DFT results

ordered AlAs₀.₈Sb₀.₂ (I4̄m2, no. 119), ε_biax = +1% in the (001) plane, all other strains zero / PBE+D3(BJ) / strain-induced change in total energy: 2.254 meV atom⁻¹ / average in-plane stress (tensile positive): 1.471 GPa